hydroxylated α-Al2O3(0001) (15.3 bridging OH nm⁻²), reaction O-H* + AlHMe2 → O-AlMe2* + H2 (first ligand exchange), 1.37 nm² cell by r2SCAN+rVV10 => theoretical gap of the thin slab with its surface states (before the step) 4.97 eV
α-cristobalite SiO2(101) with a single-silanol density of 4.9 nm⁻², reaction O-AlBr2* + H2O → O-AlBr(OH)* + HBr (co-reactant's ligand exchange; following O-H* + AlBr3 → O-AlBr2* + HBr; the grafted Al is bonded to one O and one OH of the surface), 1.63 nm² cell by HSE06-D3(BJ)//r2SCAN+rVV10 (remark: the saddle covers only part of the step) => theoretical gap of the thin slab with its surface states (at the transition state) 5.56 eV
fluorinated anatase TiO2(101), with 5.2 terminal F and 5.2 bridging F per nm², etch step *TiF + HCl(g) → *TiF-Cl + H (on 1 O), where Cl is shared with Ti (HCl splitting its H-Cl bond), at a site with one Ti that starts bonded to O at 1.86, O at 1.93, O at 1.93, O at 1.96, O at 2.00 and F at 1.98 Å, 1.16 nm² cell by HSE06-D3(BJ)//r2SCAN+rVV10 => theoretical gap of the thin slab with its surface states (before the step) 4.07 eV, highest occupied level of the slab (before the step, relative to vacuum) -10.55 eV, lowest unoccupied level of the slab (before the step, relative to vacuum) -6.48 eV, theoretical gap of the thin slab with its surface states (at the transition state) 2.83 eV, theoretical gap of the thin slab with its surface states (with the products adsorbed) 3.15 eV
(111) surface of silicon with every outermost atom terminated by a single fluorine atom, etch step (*Si)2SiF2 + Br2(g) → (*Si)SiBrF2 + *SiBr (Br2 breaking the Si-Si back bond; once the site has reacted with 1 F2), 1.15 nm² cell by HSE06-D3(BJ)//r2SCAN+rVV10 (remark: an adsorbed atom starts beneath the surface; its k-points omit Γ, so the gap may be too wide; other bonds change too) => theoretical gap of the thin slab with its surface states (with the products adsorbed) 1.84 eV
β-Si3N4(0001) with 6.0 NH2 and 6.0 NH per nm², reaction N-H* + B(NMe2)3 → N-B(NMe2)2* + HNMe2 (first ligand exchange), 1.50 nm² cell by HSE06-D3(BJ)//r2SCAN+rVV10 => theoretical gap of the thin slab with its surface states (before the step) 4.14 eV, highest occupied level of the slab (before the step, relative to vacuum) -4.87 eV, lowest unoccupied level of the slab (before the step, relative to vacuum) -0.73 eV, theoretical gap of the thin slab with its surface states (at the transition state) 3.71 eV, theoretical gap of the thin slab with its surface states (after the step, with any gaseous product gone) 4.09 eV, highest occupied level of the slab (after the step, with any gaseous product gone, relative to vacuum) -4.90 eV
bare monoclinic HfO2(-111), reaction AlMe2(OiPr) → AlMe(OiPr)* + Me* (dissociative adsorption), 1.31 nm² cell by HSE06-D3(BJ)//r2SCAN+rVV10 => theoretical gap of the thin slab with its surface states (before the step) 5.62 eV, highest occupied level of the slab (before the step, relative to vacuum) -7.55 eV, lowest unoccupied level of the slab (before the step, relative to vacuum) -1.94 eV, theoretical gap of the thin slab with its surface states (at the transition state) 5.00 eV, theoretical gap of the thin slab with its surface states (with the products adsorbed) 4.38 eV
H:Si(111) surface, reaction Cl(g) + H* → HCl(g) (abstraction by a radical) at a surface Si atom, 1.15 nm² cell by HSE06-D3(BJ)//r2SCAN+rVV10 (remark: its k-points omit Γ, so the gap may be too wide; other bonds change too) => theoretical gap of the thin slab with its surface states (after the step, with any gaseous product gone) 1.44 eV, highest occupied level of the slab (after the step, with any gaseous product gone, relative to vacuum) -5.24 eV, lowest unoccupied level of the slab (after the step, with any gaseous product gone, relative to vacuum) -3.80 eV
otherwise hydrogen-covered (110) surface of silicon, reaction I* + H* → HI(g) (recombinative desorption) at two bonded surface atoms (Si-I and Ge-H), 1.25 nm² cell by HSE06-D3(BJ)//r2SCAN+rVV10 (remark: its k-points omit Γ, so the gap may be too wide; the saddle may be that of another motion) => theoretical gap of the thin slab with its surface states (at the transition state) 1.48 eV
β-Ga2O3(010) surface without terminating groups, etch step CH2F2(g) → CH2F (on 1 O) + F (on 2 Ga), with the surface's O-Ga formed (CH2F2 breaking its C-F bond), 1.37 nm² cell by HSE06-D3(BJ)//r2SCAN+rVV10 (remark: the surface is metastable, as it has a lower form) => theoretical gap of the thin slab with its surface states (before the step) 3.06 eV, highest occupied level of the slab (before the step, relative to vacuum) -7.21 eV, lowest unoccupied level of the slab (before the step, relative to vacuum) -4.16 eV, theoretical gap of the thin slab with its surface states (at the transition state) 3.10 eV, theoretical gap of the thin slab with its surface states (with the products adsorbed) 3.06 eV
Ge(110), with one H on each top Ge atom, etch step F2(g) → 2 F (together on the site's own Ge), with the surface's Ge-Ge and Ge-Ge parted, and Ge-Ge formed (the first reaction of F2 near the Ge-H end group's bond of (*Ge)(*GeH)2GeH), 1.36 nm² cell by r2SCAN+rVV10 (remark: its k-points omit Γ, so the gap may be too wide) => theoretical gap of the thin slab with its surface states (before the step) 2.13 eV, theoretical gap of the thin slab with its surface states (with the products adsorbed) 1.41 eV
amorphous Si2N2O with 1.7 NH2, 3.4 OH and 3.4 NH per nm², etch step (*O)Si(OH)3 + H2O(g) → *OH + Si(OH)4(g) (H2O breaking the last Si-O back bond, with a neighbouring group of the surface as the proton's relay; once the site has reacted with 2 H2O), at the Si that starts bonded to O at 1.62, O at 1.63, O at 1.63 and O at 1.68 Å, whose 1.68 Å bond breaks, 1.18 nm² cell by HSE06-D3(BJ)//r2SCAN+rVV10 (remark: one patch of a glass that a learned potential made; one site of one small amorphous model; the surface is metastable, as it has a lower form) => theoretical gap of the thin slab with its surface states (before the step) 5.09 eV, highest occupied level of the slab (before the step, relative to vacuum) -6.14 eV, lowest unoccupied level of the slab (before the step, relative to vacuum) -1.05 eV
bare rutile GeO2(110), etch step CF3I(g) → CF3 (on 1 O) + I (on 1 Ge) (CF3I breaking its C-I bond), 1.07 nm² cell by HSE06-D3(BJ)//r2SCAN+rVV10 (remark: sensitive to the slab's thickness) => theoretical gap of the thin slab with its surface states (before the step) 3.49 eV, highest occupied level of the slab (before the step, relative to vacuum) -9.18 eV, lowest unoccupied level of the slab (before the step, relative to vacuum) -5.68 eV, theoretical gap of the thin slab with its surface states (at the transition state) 2.14 eV, theoretical gap of the thin slab with its surface states (with the products adsorbed) 1.90 eV
H-covered AlN(0001)-2×2 with N adatoms, neutral Sb atom on N's site, 1.00 nm² cell by HSE06-D3(BJ)//r2SCAN+rVV10 (remark: includes a rearrangement of the surface; its k-points omit Γ, so the gap may be too wide) => theoretical gap of the thin slab with its surface states (with Sb in the fourth atomic layer) 3.25 eV, highest occupied level of the slab (with Sb in the fourth atomic layer, relative to vacuum) -5.09 eV, lowest unoccupied level of the slab (with Sb in the fourth atomic layer, relative to vacuum) -1.84 eV, theoretical gap of the thin slab with its surface states (with Sb in the sixth atomic layer) 3.56 eV, highest occupied level of the slab (with Sb in the sixth atomic layer, relative to vacuum) -5.35 eV, lowest unoccupied level of the slab (with Sb in the sixth atomic layer, relative to vacuum) -1.79 eV